Formula & Space group & Method & Result \\
\hline
orthorhombic Nb$_{13}$In$_{3}$ & Amm2 & DFT-r2SCAN & states at the Fermi level per eV per atom of its element (Nb 4d) 0.92; states at the Fermi level per eV per atom of its element (In 5s) 0.062; states at the Fermi level per eV per atom of its element (In 5p) 0.32 \\
triclinic Mg$_{3}$In$_{6}$Sn$_{2}$ & P1 & DFT-r2SCAN & states at the Fermi level per eV per atom of its element (In 5s) 0.10; states at the Fermi level per eV per atom of its element (In 5p) 0.39; states at the Fermi level per eV per atom of its element (Sn 5s) 0.074; states at the Fermi level per eV per atom of its element (Sn 5p) 0.48 \\
IrPt2Zn4 & Cmmm & DFT-r2SCAN & states at the Fermi level per eV per atom of its element (Ir 5d) 0.61; states at the Fermi level per eV per atom of its element (Pt 5d) 0.18; states at the Fermi level per eV per atom of its element (Zn 3d) 0.011 \\
orthorhombic Mg$_{5}$RhIr$_{2}$ & Pbam & DFT-r2SCAN & states at the Fermi level per eV per atom of its element (Rh 4d) 0.21; states at the Fermi level per eV per atom of its element (Ir 5d) 0.34 \\
tetragonal ScPdCuSi$_{2}$ & I$\bar{4}$m2 & DFT-r2SCAN & states at the Fermi level per eV per atom of its element (Sc 3d) 0.57; states at the Fermi level per eV per atom of its element (Pd 4d) 0.18; states at the Fermi level per eV per atom of its element (Cu 3d) 0.12; states at the Fermi level per eV per atom of its element (Si 3p) 0.24 \\
tetragonal BaIrZn$_{2}$Ge & P4/mmm & DFT-r2SCAN & states at the Fermi level per eV per atom of its element (Ba 5d) 1.24; states at the Fermi level per eV per atom of its element (Ir 5d) 0.63; states at the Fermi level per eV per atom of its element (Zn 3d) 0.007; states at the Fermi level per eV per atom of its element (Ge 4s) 0.013; states at the Fermi level per eV per atom of its element (Ge 4p) 0.47 \\
orthorhombic YMg$_{2}$Pd & Cmcm & DFT-r2SCAN & states at the Fermi level per eV per atom of its element (Y 4d) 1.05; states at the Fermi level per eV per atom of its element (Pd 4d) 0.11 \\
orthorhombic Ti$_{6}$Co$_{2}$Rh & Immm & DFT-r2SCAN & states at the Fermi level per eV per atom of its element (Ti 3d) 0.95; states at the Fermi level per eV per atom of its element (Co 3d) 0.47; states at the Fermi level per eV per atom of its element (Rh 4d) 0.17 \\
tetragonal MgMoPd$_{6}$ & P4/mmm & DFT-r2SCAN & states at the Fermi level per eV per atom of its element (Mo 4d) 1.39; states at the Fermi level per eV per atom of its element (Pd 4d) 0.15 \\
HfZrAg2Ge4 & P4mm & DFT-r2SCAN & states at the Fermi level per eV per atom of its element (Hf 5d) 0.67; states at the Fermi level per eV per atom of its element (Zr 4d) 0.73; states at the Fermi level per eV per atom of its element (Ag 4d) 0.069; states at the Fermi level per eV per atom of its element (Ge 4s) 0.020; states at the Fermi level per eV per atom of its element (Ge 4p) 0.27 \\
tetragonal Fe$_{2}$Pt$_{9}$Ag & P4/mmm & DFT-r2SCAN & states at the Fermi level per eV per atom of its element (Fe 3d) 0.37; states at the Fermi level per eV per atom of its element (Pt 5d) 0.74; states at the Fermi level per eV per atom of its element (Ag 4d) 0.17 \\
monoclinic Y$_{3}$Au$_{2}$Ge$_{4}$ & C2/m & DFT-r2SCAN & states at the Fermi level per eV per atom of its element (Y 4d) 0.79; states at the Fermi level per eV per atom of its element (Au 5d) 0.072; states at the Fermi level per eV per atom of its element (Ge 4s) 0.020; states at the Fermi level per eV per atom of its element (Ge 4p) 0.14 \\
Zr5N2 & C2/c & DFT-r2SCAN & states at the Fermi level per eV per atom of its element (Zr 4d) 0.69; states at the Fermi level per eV per atom of its element (N 2p) 0.082 \\
cubic ZrAuZn$_{2}$ & F$\bar{4}$3m & DFT-r2SCAN & states at the Fermi level per eV per atom of its element (Zr 4d) 0.72; states at the Fermi level per eV per atom of its element (Au 5d) 0.10; states at the Fermi level per eV per atom of its element (Zn 3d) 0.007 \\
monoclinic Y$_{2}$Al$_{3}$Ge$_{2}$ & C2/m & DFT-r2SCAN & states at the Fermi level per eV per atom of its element (Y 4d) 0.47; states at the Fermi level per eV per atom of its element (Al 3p) 0.18; states at the Fermi level per eV per atom of its element (Ge 4s) 0.023; states at the Fermi level per eV per atom of its element (Ge 4p) 0.16 \\
tetragonal Rh$_{2}$VGe & I4/mmm & DFT-r2SCAN & states at the Fermi level per eV per atom of its element (Rh 4d) 0.25; states at the Fermi level per eV per atom of its element (V 3d) 0.87; states at the Fermi level per eV per atom of its element (Ge 4s) 0.016; states at the Fermi level per eV per atom of its element (Ge 4p) 0.12 \\